| Crystal | Space group | Case | Functional | Remark | Result | observed |
|---|---|---|---|---|---|---|
| Cu2SO5 | C2/m | P substituting for O (site 3 of 4), 1 in 20 | DFT-PBEsol | - | substitution energy E_sub 2.29 eV | - |
| Pd2Cu2Sn (110) | C2/m | 10.1-Å-thick slab | r2SCAN+SOC | doubtful: it includes the strain energy of another functional's geometry | specific surface energy 1.47 J/m^2 | - |
| Al3B5N5P3 | Cm | neutral B vacancy (site 1 of 5), 32-atom cell | r2SCAN+D3(BJ) | doubtful: the cell, or its vacuum, may be too small for this result | total spin magnetic moment of the cell 0.500 Bohr magnetons; largest atomic spin magnetic moment 0.152 Bohr magnetons | - |
| SnTeS4 | Pmn21 | - | r2SCAN+D3(BJ) | - | lattice constant a 3.725 Å; unit-cell parameter b 6.478 Å; c 11.88 Å | - |
| Pd3AuSn (001) | C2/c | 9.2-Å-thick slab | DFT-PBEsol | - | work function 5.00 eV | - |
| α-stannous selenide | Pnma | Sn-site Bi, sublattice concentration 1/16 | r2SCAN+rVV10 | - | calculated largest energy gap near the Fermi level 0.597 eV; calculated occupied-unoccupied gap 0.000 eV | undoped SnSe (B29, Pnma): band gap = 0.88 eV |
| MgCuAs | Pnma | neutral missing Mg atom (8-fold site), relative to the pure elements, supercell of 48 atoms | DFT (LDA) | doubtful: it includes the strain energy of another functional's geometry | energy of formation 1.12 eV | - |
| MgS (magnesium monosulfide) | P42/mnm | (100) face, 10.2-Å-thick slab | TASK | - | calculated minimum direct band gap 5.719 eV | - |
| Rh3Ni2 | I4/mmm | Rh-site Ag (next to 4 Ni and 8 Rh), sublattice concentration 1/15 | PBEsol+DMFT | - | largest paramagnetic-state d-shell local moment at long times 0.225 Bohr magnetons; maximum equal-time d-shell moment 1.299 Bohr magnetons | - |
| TaW3S2Se6 | P-6m2 | Sb substituting for Se (site 2 of 3), 4.17% Sb | GFN1-xTB (tight binding) | - | density of electronic states g(E) within roughly 0.4 eV on either side of the Fermi level 0.391 states/eV per atom | - |
| BaFe2Si2 (101) | I4/mmm | 11.4-Å-thick slab | HISS | - | calculated band gap 0.00 eV | - |
| Ba3VO5 | I4/mcm | neutral native Ba interstitial, 36 atoms per supercell | DFT (r2SCAN) | - | total spin magnetic moment of the cell 6 Bohr magnetons; largest atomic spin magnetic moment 1.331 Bohr magnetons | - |
| scheelite-type barium tungsten oxide | I41/a | W-site Ge, Ge doping level: 12.5% | hybrid DFT (HSE06) | - | calculated largest energy gap near the Fermi level 4.306 eV; calculated occupied-unoccupied gap 0.000 eV; total spin magnetic moment of the cell 2 Bohr magnetons; largest atomic spin magnetic moment 0.435 Bohr magnetons | - |
| In2Al (001) | C2/c | 6.7-Å-thick slab | HISS | - | work function 4.16 eV | - |
| Zr5In | P-62m | In-site Pb, sublattice concentration 1/6 | PET-MAD-S 1.6 (machine-learned potential) | - | substitution energy E_sub 0.08 eV | - |
| Cr2AlC | R3m | - | DFT-PBEsol | - | density of electronic states g(E) within roughly 0.4 eV on either side of the Fermi level 0.864 states/eV per atom | - |
| RhIn2 | Fm-3m | (111) surface, 14.5 Å film | DFT-PBEsol | - | specific surface energy 0.96 J/m^2 | - |
| Nb2Co3Cu | R-3m | neutral Co-on-Nb antisite, relative to the pure elements, supercell of 24 atoms | DFT (r2SCAN) | doubtful: the cells may be in different spin or electronic states, so their differences needn't come from the stated change | energy of formation -1.72 eV | - |
| Co2Ge (dicobalt germanide) | Pnma | (100) face, 9.9-Å-thick slab | HISS | - | net spin moment 1.07 μ_B/atom | - |
| NbIrCu4 | F-43m | - | r2SCAN+rVV10 | - | density of electronic states g(E) within roughly 0.4 eV on either side of the Fermi level 0.320 states/eV per atom | - |
| CsMoTeO6 | P312 | (11-20) surface, 5.4 Å film | hybrid DFT (HSE06) | doubtful | EA 4.63 eV | - |
| TaRh7 | Fm-3m | neutral Ta-on-Rh antisite (next to 12 Rh), 32-atom supercell, Rh-rich conditions | DFT-PBEsol | - | energy of formation 0.06 eV | - |
| rutile vanadium(IV) oxide | P42/mnm | - | r2SCAN+D3(BJ)-ATM | - | net spin moment 0.33 μ_B/atom | - |
| La2PtGa | P21/m | (100) surface, 17.1 Å film | OFR2 | - | density of electronic states g(E) within roughly 0.2 eV on either side of the Fermi level 0.975 states/eV per atom | - |
| Mg2Rh2Al | P4/mbm | Mg-site Cd, sublattice concentration 1/12 | vdW-DF-cx | - | density of electronic states g(E) within roughly 0.4 eV on either side of the Fermi level 0.274 states/eV per atom | - |
| Sc2NiGa | P4/mmm | - | DFT-PBEsol | - | C13 84.70 GPa; C33 123.5 GPa; C44 60.89 GPa; isotropic Poisson ratio (VRH) 0.304; v_L (polycrystal) 5.450 km s⁻¹; transverse elastic wave velocity in the polycrystal 2.890 km s⁻¹ | - |
| anticotunnite dimagnesium silicide (001) | - | 12.0-Å-thick slab | DFT (r2SCAN) | - | average nearest-neighbor distance 2.675 Å; slab thickness between the outermost nuclei 10.14 Å; minimum atomic pair distance r_min 2.634 Å | - |
| FePdNi (100) | I4mm | 6.5-Å-thick slab | PBEsol+SOC | - | specific surface energy 2.33 J/m^2 | - |
| Sn6SiO8 | I-4m2 | Sn-site Pb, sublattice concentration 1/12 | DFT (r2SCAN) | - | calculated largest energy gap near the Fermi level 1.624 eV; calculated occupied-unoccupied gap 1.624 eV | - |
| ordered Ga0.8Al0.2P0.2Sb0.8 (100) | Imm2 | 8.5-Å-thick slab | rev-vdW-DF2 | - | ionization energy 4.61 eV | - |
| In2SbBi (110) | I-42d | 4.7-Å-thick slab | PET-OMAD-S (machine-learned potential) | - | specific surface energy 0.33 J/m^2 | - |
| V7Sn (100) | I4/mmm | 6.4-Å-thick slab | r2SCAN+SOC | - | work function 4.63 eV | - |